Q: What does r2SCAN give for a neutral indium-on-titanium antisite defect (In$_{Ti}$) (next to 2 In and 10 Ti) in hexagonal Ti$_5$In (P$\bar{6}$2m, no. 189) (36-atom cell)?
A: The mean radial displacement of the defect's first coordination shell (positive outward) is 0.044 Å and the maximum host-atom displacement Δr$_{max}$ is 0.139 Å.

Task: estimate the PBEsol result for a (010) film of La6Ag5Al (about 8 Å thick ({110} on the underlying cubic axes), with Zn for the outermost Ag) (remark: doubtful).
Answer: mean density of states in a window of roughly ±0.2 eV centred on E$_F$ 1.054 states/eV per atom

Task: estimate the PBEsol result for a neutral H interstitial in La3Ru2 (R-3c) (30-atom cell, La-rich).
Answer: energy of formation -0.63 eV

Task: estimate the PBEsol result for the orthorhombic Zr$_2$CuGe$_4$ (0 0 1) surface (Cmcm, no. 63) (7.5 Å film).
Answer: mean density of states in a window of roughly ±0.2 eV centred on E$_F$ 0.487 states/eV per atom